{"formula": "InP", "sg": "F-43m", "case": "Ga on In's site at the In core of the 90° Shockley partial, Burgers vector 1/6⟨112⟩, line along ⟨110⟩, glide plane (111), core structure: glide set, with the double-period reconstruction, one defect per 16.7 Å of line", "xc": "dielectric-dependent r2SCAN hybrid on r2SCAN geometries", "remark": "the same calculation in r2SCAN missed its lab check in Si", "binding energy to the dislocation (positive if they attract, charge 0) [eV]": 0.17}
{"formula": "GaP", "sg": "F-43m", "case": "Li_i at the core of the undissociated screw dislocation, Burgers vector 1/2⟨110⟩, line along ⟨110⟩, core structure: glide set, reconstructed with a double period, one defect per 15.4 Å of line", "xc": "dielectric-dependent r2SCAN hybrid on r2SCAN geometries", "remark": "the same calculation in r2SCAN missed its lab check in Si", "binding energy to the dislocation (positive if they attract, Fermi level at mid-gap, charge -1 at the core and +1 in the bulk) [eV]": 0.80}
{"formula": "GaAs", "sg": "F-43m", "case": "Ga-site Ti impurity at the Lomer edge dislocation with As core, Burgers vector 1/2⟨110⟩, line along ⟨110⟩, glide plane (001), core structure: 5/7 ring, one defect per 16.0 Å of line", "xc": "dielectric-dependent r2SCAN hybrid on r2SCAN geometries", "remark": "the same calculation in r2SCAN missed its lab check in Si; may be much too strong, as the cell's other dislocations add to the shear; includes the potential of a charged line, which depends on the cell; the crystal between the cell's cores is strongly sheared", "binding energy to the dislocation (positive if they attract, Fermi level 47% of the way up the gap, charge -1 at the core and 0 in the bulk) [eV]": 0.81}
{"formula": "SiC", "sg": "P63mc", "case": "interstitial O at the C core of the basal 90° Shockley partial, 4H polytype, Burgers vector 1/3⟨1-100⟩, line along ⟨11-20⟩, glide plane (0001), core structure: glide set, with the single-period reconstruction, one defect per 12.3 Å of line", "xc": "dielectric-dependent r2SCAN hybrid on r2SCAN geometries", "remark": "the same calculation in r2SCAN missed its lab check in Si; the core shifts or is rebuilt, so it depends on the defects' spacing", "binding energy to the dislocation (positive if they attract, Fermi level at mid-gap, charge +1 at the core and 0 in the bulk) [eV]": 5.09}
{"formula": "Al", "sg": "Fm-3m", "case": "Mo on Al's site at the 1/2⟨110⟩ 60° dislocation, Burgers vector 1/2⟨110⟩, line along ⟨110⟩, glide plane (111), one defect per 8.5 Å of line", "xc": "r2SCAN on PBEsol geometries", "remark": "this method missed its lab check; only the best place tried, as it's hardly bound or is repelled", "binding energy to the dislocation (positive if they attract) [eV]": -0.01}
{"formula": "AlN", "sg": "P6₃mc", "case": "Be interstitial at the (a+c)-type threading dislocation of mixed character, Burgers vector 1/3⟨11-23⟩, line along [0001], glide plane (1-100), lowest core structure found, one defect per 10.0 Å of line", "xc": "dielectric-dependent r2SCAN hybrid on r2SCAN geometries", "remark": "the same calculation in r2SCAN missed its lab check in Si; the core shifts or is rebuilt, so it depends on the defects' spacing; may not be converged with the cell's size", "binding energy to the dislocation (positive if they attract, Fermi level at mid-gap, charge 0 at the core and +2 in the bulk) [eV]": 4.52}
{"formula": "Pt", "sg": "Fm-3m", "case": "Pt-site Au impurity at the 60° dislocation (b = 1/2⟨110⟩), Burgers vector 1/2⟨110⟩, line along ⟨110⟩, glide plane (111), one defect per 8.3 Å of line", "xc": "PBEsol", "remark": "the same calculation in r2SCAN missed its lab check in other metals", "binding energy to the dislocation (positive if they attract) [eV]": 0.25}
{"formula": "GaSb", "sg": "F-43m", "case": "Si_Ga at the Ga core of the 90° Shockley partial dislocation, Burgers vector 1/6⟨112⟩, line along ⟨110⟩, glide plane (111), core structure: glide set, with the double-period reconstruction, one defect per 17.3 Å of line", "xc": "dielectric-dependent r2SCAN hybrid on r2SCAN geometries", "remark": "the same calculation in r2SCAN missed its lab check in Si; includes the potential of a charged line, which depends on the cell; an electronic state is unsure", "binding energy to the dislocation (positive if they attract, charge +1) [eV]": 0.57}
{"formula": "C", "sg": "Fd-3m", "case": "S on C's site at the 90° Shockley partial, Burgers vector 1/6⟨112⟩, line along ⟨110⟩, glide plane (111), core structure: glide set, with the double-period reconstruction, one defect per 10.1 Å of line", "xc": "dielectric-dependent r2SCAN hybrid on r2SCAN geometries", "remark": "the same calculation in r2SCAN missed its lab check in Si", "binding energy to the dislocation (positive if they attract, Fermi level at mid-gap, charge 0 at the core and +1 in the bulk) [eV]": 4.24}
{"formula": "GaN", "sg": "P6₃mc", "case": "substitutional F on the N site at a pure-screw threading dislocation (b = c), Burgers vector [0001], line along [0001], lowest core structure found, one defect per 10.4 Å of line", "xc": "HSE06 on r2SCAN geometries", "remark": "the same calculation in r2SCAN missed its lab check in Si", "binding energy to the dislocation (positive if they attract, charge +2) [eV]": 2.34, "binding energy to the dislocation (positive if they attract, charge 0) [eV]": 4.34}
{"formula": "AlSb", "sg": "F-43m", "case": "V_Sb at the Al core of the 30° Shockley partial dislocation, Burgers vector 1/6⟨112⟩, line along ⟨110⟩, glide plane (111), core structure: glide set, with its core atoms paired along the line, one defect per 17.5 Å of line", "xc": "r2SCAN", "remark": "this method missed its lab check in Si", "binding energy to the dislocation (positive if they attract, charge 0) [eV]": 1.04}
{"formula": "Ge", "sg": "Fd-3m", "case": "O_i at the 90° Shockley partial, Burgers vector 1/6⟨112⟩, line along ⟨110⟩, glide plane (111), core structure: glide set, with the single-period reconstruction, one defect per 16.1 Å of line", "xc": "r2SCAN", "remark": "this method missed its lab check in Si", "binding energy to the dislocation (positive if they attract, charge 0) [eV]": 0.90}
{"formula": "BN", "sg": "F-43m", "case": "N_B at the perfect screw dislocation, Burgers vector 1/2⟨110⟩, line along ⟨110⟩, lowest core structure found, one defect per 10.2 Å of line", "xc": "r2SCAN", "remark": "this method missed its lab check in Si", "binding energy to the dislocation (positive if they attract, Fermi level at mid-gap, charge -1 at the core and 0 in the bulk) [eV]": 4.72, "binding energy to the dislocation (positive if they attract, charge 0) [eV]": 4.49, "binding energy to the dislocation (positive if they attract, charge -1) [eV]": 6.20, "binding energy to the dislocation (positive if they attract, charge -2) [eV]": 7.39}
{"formula": "Mo", "sg": "Im-3m", "case": "substitutional Os on the Mo site at the 1/2⟨111⟩ 71° mixed dislocation, Burgers vector 1/2⟨111⟩, line along ⟨111⟩, glide plane (110), one defect per 8.1 Å of line", "xc": "r2SCAN on PBEsol geometries", "remark": "this method missed its lab check in other metals", "binding energy to the dislocation (positive if they attract) [eV]": 0.62}
{"formula": "Nb", "sg": "Im-3m", "case": "Cr on Nb's site at the 1/2⟨111⟩ edge dislocation, Burgers vector 1/2⟨111⟩, line along ⟨112⟩, glide plane (110), one defect per 8.0 Å of line", "xc": "PBEsol", "remark": "the same calculation in r2SCAN missed its lab check in other metals", "binding energy to the dislocation (positive if they attract) [eV]": 0.59}
{"formula": "Si", "sg": "Fd-3m", "case": "Ag dopant on the Si lattice site at the Shockley partial with 30° between its line and Burgers vector, Burgers vector 1/6⟨112⟩, line along ⟨110⟩, glide plane (111), core structure: glide set, with its core atoms paired along the line, one defect per 15.4 Å of line", "xc": "HSE06 on r2SCAN geometries", "remark": "the same calculation in r2SCAN missed its lab check", "binding energy to the dislocation (positive if they attract, Fermi level 0.16 eV above the valence band) [eV]": 1.42, "binding energy to the dislocation (positive if they attract, Fermi level 1.11 eV above the valence band) [eV]": 1.62}